Calculated properties

4H-SiC, B_C center, 4H polytype, charge state +1, S = 1, at the quasi-cubic C site, approximately Cs symmetry
functional: DD-PBE0 on HSE06 geometries
remark: such values missed their lab check; the ground state is unsure; not corrected for spin contamination; values under 150 MHz may be the supercell's
zero-field splitting D (spin-spin part only): 2717 MHz
size of the zero-field splitting E (spin-spin part only): 21 MHz